First-principles data

Crystal  Case  Functional  Remark  Result
an isolated pair of neutral Mg and Mn atoms  lowest electronic state found, classical scattering by the repulsive part of the potential, Mg striking Mn at rest, by laboratory energy  scalar-relativistic r2SCAN  not checked against measurements  nuclear stopping cross section at 144 eV 181 eV Å²; nuclear stopping cross section at 433 eV 302 eV Å²; nuclear stopping cross section at 1442 eV 456 eV Å²; nuclear stopping cross section at 4327 eV 626 eV Å²
isolated neutral Cr–Co atom pair  Cr → Co (at rest), vs. E_lab, classical scattering on the repulsive part of V(r), lowest state found  scalar-relativistic r2SCAN  not checked against measurements  nuclear stopping cross section at 188 eV 272 eV Å²; nuclear stopping cross section at 565 eV 515 eV Å²; nuclear stopping cross section at 1882 eV 945 eV Å²; nuclear stopping cross section at 5647 eV 1490 eV Å²
isolated neutral Sr–Hg atom pair  Hg → Sr (at rest), vs. E_lab, classical scattering on the repulsive part of V(r), lowest state found  scalar-relativistic r2SCAN  not checked against measurements  nuclear stopping cross section at 329 eV 755 eV Å²; nuclear stopping cross section at 987 eV 1440 eV Å²; nuclear stopping cross section at 3289 eV 2770 eV Å²; nuclear stopping cross section at 9868 eV 4560 eV Å²
isolated neutral Ag–Sb atom pair  Ag → Sb (at rest), vs. E_lab, classical scattering on the repulsive part of V(r), lowest state found  scalar-relativistic r2SCAN  not checked against measurements  nuclear stopping cross section at 189 eV 506 eV Å²; nuclear stopping cross section at 566 eV 998 eV Å²; nuclear stopping cross section at 1886 eV 1860 eV Å²; nuclear stopping cross section at 5658 eV 3060 eV Å²
an isolated pair of neutral Se and I atoms  lowest electronic state found, classical scattering by the repulsive part of the potential, Se striking I at rest, by laboratory energy  scalar-relativistic r2SCAN  not checked against measurements  nuclear stopping cross section at 162 eV 398 eV Å²; nuclear stopping cross section at 487 eV 739 eV Å²; nuclear stopping cross section at 1622 eV 1360 eV Å²; nuclear stopping cross section at 4867 eV 2120 eV Å²
isolated neutral W–Ir atom pair  W → Ir (at rest), vs. E_lab, classical scattering on the repulsive part of V(r), lowest state found  scalar-relativistic r2SCAN  not checked against measurements  nuclear stopping cross section at 196 eV 500 eV Å²; nuclear stopping cross section at 587 eV 1040 eV Å²; nuclear stopping cross section at 1956 eV 2120 eV Å²; nuclear stopping cross section at 5869 eV 3780 eV Å²
isolated neutral Pd–I atom pair  Pd → I (at rest), vs. E_lab, classical scattering on the repulsive part of V(r), lowest state found  scalar-relativistic r2SCAN  not checked against measurements  nuclear stopping cross section at 184 eV 487 eV Å²; nuclear stopping cross section at 552 eV 967 eV Å²; nuclear stopping cross section at 1839 eV 1830 eV Å²; nuclear stopping cross section at 5516 eV 2980 eV Å²
an isolated pair of neutral N and Fe atoms  lowest electronic state found, classical scattering by the repulsive part of the potential, N striking Fe at rest, by laboratory energy  scalar-relativistic r2SCAN  not checked against measurements  nuclear stopping cross section at 125 eV 72.9 eV Å²; nuclear stopping cross section at 375 eV 132 eV Å²; nuclear stopping cross section at 1251 eV 218 eV Å²; nuclear stopping cross section at 3752 eV 273 eV Å²
an isolated pair of neutral He and Hg atoms  lowest electronic state found, classical scattering by the repulsive part of the potential, Hg striking He at rest, by laboratory energy  scalar-relativistic r2SCAN  not checked against measurements  nuclear stopping cross section at 5112 eV 365 eV Å²; nuclear stopping cross section at 15335 eV 565 eV Å²; nuclear stopping cross section at 51115 eV 815 eV Å²; nuclear stopping cross section at 153346 eV 974 eV Å²
isolated neutral F–Kr atom pair  Kr → F (at rest), vs. E_lab, classical scattering on the repulsive part of V(r), lowest state found  scalar-relativistic r2SCAN  not checked against measurements  nuclear stopping cross section at 541 eV 442 eV Å²; nuclear stopping cross section at 1623 eV 803 eV Å²; nuclear stopping cross section at 5411 eV 1290 eV Å²; nuclear stopping cross section at 16232 eV 1740 eV Å²
isolated neutral Cl–Sc atom pair  Cl → Sc (at rest), vs. E_lab, classical scattering on the repulsive part of V(r), lowest state found  scalar-relativistic r2SCAN  not checked against measurements  nuclear stopping cross section at 179 eV 298 eV Å²; nuclear stopping cross section at 537 eV 521 eV Å²; nuclear stopping cross section at 1789 eV 802 eV Å²; nuclear stopping cross section at 5366 eV 1050 eV Å²
an isolated pair of neutral Sb and W atoms  lowest electronic state found, classical scattering by the repulsive part of the potential, W striking Sb at rest, by laboratory energy  scalar-relativistic r2SCAN  not checked against measurements  nuclear stopping cross section at 251 eV 684 eV Å²; nuclear stopping cross section at 753 eV 1320 eV Å²; nuclear stopping cross section at 2510 eV 2510 eV Å²; nuclear stopping cross section at 7530 eV 4250 eV Å²
isolated neutral Be–Na atom pair  Be → Na (at rest), vs. E_lab, classical scattering on the repulsive part of V(r), lowest state found  scalar-relativistic r2SCAN  not checked against measurements  nuclear stopping cross section at 139 eV 75.7 eV Å²; nuclear stopping cross section at 418 eV 111 eV Å²; nuclear stopping cross section at 1392 eV 125 eV Å²; nuclear stopping cross section at 4176 eV 117 eV Å²
isolated neutral P–Ar atom pair  P → Ar (at rest), vs. E_lab, classical scattering on the repulsive part of V(r), lowest state found  scalar-relativistic r2SCAN  not checked against measurements  nuclear stopping cross section at 178 eV 294 eV Å²; nuclear stopping cross section at 533 eV 487 eV Å²; nuclear stopping cross section at 1775 eV 696 eV Å²; nuclear stopping cross section at 5326 eV 891 eV Å²
isolated neutral Cl–Te atom pair  Cl → Te (at rest), vs. E_lab, classical scattering on the repulsive part of V(r), lowest state found  scalar-relativistic r2SCAN  not checked against measurements  nuclear stopping cross section at 128 eV 200 eV Å²; nuclear stopping cross section at 383 eV 356 eV Å²; nuclear stopping cross section at 1278 eV 602 eV Å²; nuclear stopping cross section at 3833 eV 870 eV Å²
isolated neutral P–As atom pair  P → As (at rest), vs. E_lab, classical scattering on the repulsive part of V(r), lowest state found  scalar-relativistic r2SCAN  not checked against measurements  nuclear stopping cross section at 141 eV 200 eV Å²; nuclear stopping cross section at 424 eV 345 eV Å²; nuclear stopping cross section at 1413 eV 585 eV Å²; nuclear stopping cross section at 4240 eV 820 eV Å²
isolated neutral Ne–Ba atom pair  Ne → Ba (at rest), vs. E_lab, classical scattering on the repulsive part of V(r), lowest state found  scalar-relativistic r2SCAN  not checked against measurements  nuclear stopping cross section at 115 eV 91.7 eV Å²; nuclear stopping cross section at 344 eV 164 eV Å²; nuclear stopping cross section at 1147 eV 274 eV Å²
isolated neutral Ne–La atom pair  Ne → La (at rest), vs. E_lab, classical scattering on the repulsive part of V(r), lowest state found  scalar-relativistic r2SCAN  not checked against measurements  nuclear stopping cross section at 115 eV 88.4 eV Å²; nuclear stopping cross section at 344 eV 159 eV Å²; nuclear stopping cross section at 1145 eV 269 eV Å²; nuclear stopping cross section at 3436 eV 378 eV Å²
isolated neutral N–Te atom pair  Te → N (at rest), vs. E_lab, classical scattering on the repulsive part of V(r), lowest state found  scalar-relativistic r2SCAN  not checked against measurements  nuclear stopping cross section at 1011 eV 560 eV Å²; nuclear stopping cross section at 3033 eV 964 eV Å²; nuclear stopping cross section at 10110 eV 1540 eV Å²; nuclear stopping cross section at 30329 eV 2050 eV Å²
isolated neutral Zr–Pt atom pair  Zr → Pt (at rest), vs. E_lab, classical scattering on the repulsive part of V(r), lowest state found  scalar-relativistic r2SCAN  not checked against measurements  nuclear stopping cross section at 147 eV 313 eV Å²; nuclear stopping cross section at 440 eV 634 eV Å²; nuclear stopping cross section at 1468 eV 1250 eV Å²; nuclear stopping cross section at 4403 eV 2090 eV Å²
isolated neutral As–Ir atom pair  Ir → As (at rest), vs. E_lab, classical scattering on the repulsive part of V(r), lowest state found  scalar-relativistic r2SCAN  not checked against measurements  nuclear stopping cross section at 357 eV 670 eV Å²; nuclear stopping cross section at 1070 eV 1330 eV Å²; nuclear stopping cross section at 3566 eV 2510 eV Å²; nuclear stopping cross section at 10697 eV 4210 eV Å²
isolated neutral Cu–Bi atom pair  Bi → Cu (at rest), vs. E_lab, classical scattering on the repulsive part of V(r), lowest state found  scalar-relativistic r2SCAN  not checked against measurements  nuclear stopping cross section at 429 eV 727 eV Å²; nuclear stopping cross section at 1287 eV 1420 eV Å²; nuclear stopping cross section at 4289 eV 2680 eV Å²; nuclear stopping cross section at 12866 eV 4450 eV Å²
isolated neutral Re–Pb atom pair  Pb → Re (at rest), vs. E_lab, classical scattering on the repulsive part of V(r), lowest state found  scalar-relativistic r2SCAN  not checked against measurements  nuclear stopping cross section at 211 eV 636 eV Å²; nuclear stopping cross section at 634 eV 1250 eV Å²; nuclear stopping cross section at 2113 eV 2440 eV Å²; nuclear stopping cross section at 6338 eV 4270 eV Å²
an isolated pair of neutral O and Y atoms  lowest electronic state found, classical scattering by the repulsive part of the potential, Y striking O at rest, by laboratory energy  scalar-relativistic r2SCAN  not checked against measurements  nuclear stopping cross section at 656 eV 437 eV Å²; nuclear stopping cross section at 1967 eV 812 eV Å²; nuclear stopping cross section at 6557 eV 1320 eV Å²; nuclear stopping cross section at 19671 eV 1760 eV Å²
an isolated pair of neutral Ti and Pt atoms  lowest electronic state found, classical scattering by the repulsive part of the potential, Pt striking Ti at rest, by laboratory energy  scalar-relativistic r2SCAN  not checked against measurements  nuclear stopping cross section at 508 eV 659 eV Å²; nuclear stopping cross section at 1523 eV 1300 eV Å²; nuclear stopping cross section at 5076 eV 2480 eV Å²; nuclear stopping cross section at 15227 eV 4020 eV Å²
isolated neutral Ru–Ag atom pair  Ru → Ag (at rest), vs. E_lab, classical scattering on the repulsive part of V(r), lowest state found  scalar-relativistic r2SCAN  not checked against measurements  nuclear stopping cross section at 194 eV 472 eV Å²; nuclear stopping cross section at 581 eV 911 eV Å²; nuclear stopping cross section at 1937 eV 1760 eV Å²; nuclear stopping cross section at 5811 eV 2920 eV Å²
isolated neutral Lu–Hf atom pair  Hf → Lu (at rest), vs. E_lab, classical scattering on the repulsive part of V(r), lowest state found  scalar-relativistic r2SCAN  not checked against measurements  nuclear stopping cross section at 202 eV 508 eV Å²; nuclear stopping cross section at 606 eV 1020 eV Å²; nuclear stopping cross section at 2020 eV 2080 eV Å²; nuclear stopping cross section at 6060 eV 3720 eV Å²
isolated neutral Na–Ir atom pair  Na → Ir (at rest), vs. E_lab, classical scattering on the repulsive part of V(r), lowest state found  scalar-relativistic r2SCAN  not checked against measurements  nuclear stopping cross section at 112 eV 76.7 eV Å²; nuclear stopping cross section at 336 eV 141 eV Å²; nuclear stopping cross section at 1120 eV 242 eV Å²; nuclear stopping cross section at 3359 eV 363 eV Å²
isolated neutral B–Ne atom pair  B → Ne (at rest), vs. E_lab, classical scattering on the repulsive part of V(r), lowest state found  scalar-relativistic r2SCAN  not checked against measurements  nuclear stopping cross section at 154 eV 89.2 eV Å²; nuclear stopping cross section at 461 eV 141 eV Å²; nuclear stopping cross section at 1536 eV 171 eV Å²; nuclear stopping cross section at 4607 eV 166 eV Å²
isolated neutral He–Te atom pair  He → Te (at rest), vs. E_lab, classical scattering on the repulsive part of V(r), lowest state found  scalar-relativistic r2SCAN  not checked against measurements  nuclear stopping cross section at 103 eV 11.1 eV Å²; nuclear stopping cross section at 309 eV 16.8 eV Å²; nuclear stopping cross section at 1031 eV 22.4 eV Å²; nuclear stopping cross section at 3094 eV 25.1 eV Å²
isolated neutral Li–Tl atom pair  Li → Tl (at rest), vs. E_lab, classical scattering on the repulsive part of V(r), lowest state found  scalar-relativistic r2SCAN  not checked against measurements  nuclear stopping cross section at 103 eV 15.8 eV Å²; nuclear stopping cross section at 310 eV 25.1 eV Å²; nuclear stopping cross section at 1034 eV 37.0 eV Å²; nuclear stopping cross section at 3102 eV 46.7 eV Å²
isolated neutral Ga–Cs atom pair  Ga → Cs (at rest), vs. E_lab, classical scattering on the repulsive part of V(r), lowest state found  scalar-relativistic r2SCAN  not checked against measurements  nuclear stopping cross section at 152 eV 339 eV Å²; nuclear stopping cross section at 457 eV 622 eV Å²; nuclear stopping cross section at 1525 eV 1150 eV Å²; nuclear stopping cross section at 4574 eV 1810 eV Å²